KMnF$_{4}$·H$_{2}$O [C2/c, monoclinic], (1 1 $\bar{1}$) surface, top layer H, then K, from the bulk band edges by r2SCAN+U -> ionisation energy 6.01 eV
Tl$_{3}$PO$_{4}$ [P6$_{3}$, hexagonal], (11$\bar{2}$0) surface, top layer Tl, then Tl, from the bulk band edges by HSE06 -> ionisation energy 5.47 eV
Sr$_{2}$MgN$_{2}$ [Ibam, orthorhombic], (1 0 1) surface, top layer Sr, then N, from the bulk band edges by r²SCAN -> ionisation energy 2.33 eV
ScAsS [Pnma], (101) surface, ending in Sc over S, from the bulk band edges by HSE06 -> ionisation energy 4.34 eV
wurtzite ZnSe, (11$\bar{2}$0) surface, top layer ZnSe, then ZnSe, from the bulk band edges by r²SCAN -> ionisation energy 5.89 eV [experimental value: ZnSe (F-43m): ionisation energy 6.7 eV (approximate)]
Ba$_{8}$Al$_{10}$O$_{5}$(BO$_{3}$)$_{12}$ [P$\bar{1}$, triclinic], (0 1 0) surface, top layer a half-occupied layer of Ba$_{2}$O$_{2}$, then a half-occupied layer of Ba$_{2}$O$_{2}$ and B, from the bulk band edges by r²SCAN -> ionisation energy 4.78 eV
CaMgSi [Pnma, orthorhombic], (0 0 1) surface, top layer Ca, then Si, from the bulk band edges by HSE06 -> ionisation energy 2.49 eV
GaO [Imm2], (110) surface, ending in O over Ga, from the bulk band edges by HSE06 -> ionisation energy 6.12 eV
Hg$_{2}$SnSe$_{4}$ [I$\bar{4}$, tetragonal], (1 1 0) surface, top layer a half-occupied layer of Se, then Hg, from the bulk band edges by HSE06 -> ionisation energy 5.97 eV
Tl2HfSe3 [P21/m], (10-1) surface, ending in Tl over Se, from the bulk band edges by HSE06 -> ionisation energy 4.51 eV
NiIn$_{2}$S$_{4}$ [Imma, orthorhombic], (1 1 0) surface, top layer a half-occupied layer of In, then S, from the bulk band edges by r²SCAN -> ionisation energy 5.40 eV
Cu$_{2}$Al$_{2}$Te$_{3}$Se [C2, monoclinic], (1 1 0) surface, top layer Te, then Al, from the bulk band edges by HSE06 -> ionisation energy 5.63 eV
Ca$_{5}$Se$_{4}$S [Immm, orthorhombic], (1 0 5) surface, top layer Ca$_{5}$Se$_{4}$S, then Ca$_{5}$Se$_{4}$S, from the bulk band edges by r2SCAN+rVV10 -> ionisation energy 4.94 eV
K$_{2}$MnP$_{2}$S$_{6}$ [P2$_{1}$/c, monoclinic], (0 0 1) surface, top layer 2 S, then P, from the bulk band edges by HSE06 -> ionisation energy 6.36 eV
Gd$_{3}$YO$_{6}$ [R$\bar{3}$, rhombohedral], (21$\bar{3}$4) surface, top layer GdO$_{2}$, then Gd, from the bulk band edges by r²SCAN -> ionisation energy 5.12 eV
Rb$_{2}$KScF$_{6}$ [I4/m, tetragonal], (0 0 1) surface, top layer F, then 2 Rb, from the bulk band edges by r²SCAN -> ionisation energy 7.40 eV
alpha-MnMoO4-type CrVO$_{4}$, (1 1 0) surface, top layer O, then O and Cr, from the bulk band edges by HSE06 -> ionisation energy 7.49 eV
BaAlSiH [P3m1, trigonal], (10$\bar{1}$0) surface, top layer Ba, then Si, from the bulk band edges by HSE06 -> ionisation energy 2.18 eV
Ca4Sb2S [I-42d], (110) surface, ending in Ca (out of CaSb) over Ca, Sb (out of CaSb) and S, from the bulk band edges by HSE06 -> ionisation energy 2.61 eV
Sr$_{2}$PtHfO$_{6}$ [P2$_{1}$/c, monoclinic], (0 1 0) surface, top layer 2 O, then Sr$_{2}$PtHfO$_{2}$, from the bulk band edges by r²SCAN -> ionisation energy 5.62 eV
Cs$_{4}$MnAs$_{2}$S$_{8}$ [P$\bar{1}$, triclinic], (0 1 0) surface, top layer Cs, then S, from the bulk band edges by HSE06 -> ionisation energy 4.74 eV
cavoite (CaV$_{3}$O$_{7}$), (1 0 0) surface, top layer Ca, then 2 O, O and 2 V, from the bulk band edges by HSE06 -> ionisation energy 4.28 eV
ZnMnAl$_{4}$Se$_{8}$ [P$\bar{4}$, tetragonal], (1 1 0) surface, top layer ZnAlSe$_{2}$ (out of ZnMnAl$_{2}$Se$_{4}$), then Al$_{2}$Se$_{4}$, from the bulk band edges by HSE06 -> ionisation energy 6.99 eV
LiYW$_{2}$O$_{8}$ [P2/c, monoclinic], (1 0 0) surface, top layer a half-occupied layer of Li, then O, from the bulk band edges by r²SCAN -> ionisation energy 7.57 eV
low-temperature 4H-SrMnO$_{3}$, (1 1 0) surface, top layer Sr, then O, from the bulk band edges by HSE06 -> ionisation energy 5.77 eV
HfNb$_{3}$O$_{6}$ [R$\bar{3}$, rhombohedral], (21$\bar{3}$4) surface, top layer Hf$_{0.5}$Nb$_{0.5}$O$_{2}$ (out of HfNb$_{3}$O$_{6}$), then Hf$_{0.5}$Nb$_{2.5}$O$_{4}$ (out of HfNb$_{3}$O$_{6}$) and HfNb$_{3}$O$_{6}$, from the bulk band edges by r²SCAN -> ionisation energy 3.61 eV
CdZnSeS [R3m, rhombohedral], (10$\bar{1}$4) surface, top layer Cd, then S, from the bulk band edges by r²SCAN -> ionisation energy 4.95 eV
RuSbAs [Pmn2$_{1}$, orthorhombic], (1 0 0) surface, top layer RuSbAs, then RuSbAs, from the bulk band edges by HSE06 -> ionisation energy 4.64 eV
MgCl2·H2O [Pnma], (102) surface, ending in half a plane of Cl over Cl, from the bulk band edges by r2SCAN+rVV10 -> ionisation energy 8.34 eV
Sr$_{2}$NiMoO$_{6}$ [I4/m, tetragonal], (0 0 1) surface, top layer NiMoO$_{4}$, then Sr$_{2}$O$_{2}$, from the bulk band edges by r2SCAN+U -> ionisation energy 6.39 eV
Cu$_{2}$Sc$_{2}$O$_{5}$ [Pna2$_{1}$, orthorhombic], (0 0 1) surface, top layer a half-occupied layer of O, then Cu, from the bulk band edges by r²SCAN -> ionisation energy 6.05 eV
ilmenite-type MnSnO$_{3}$, (10$\bar{1}$4) surface, top layer O, then 2 O, from the bulk band edges by HSE06 -> ionisation energy 6.89 eV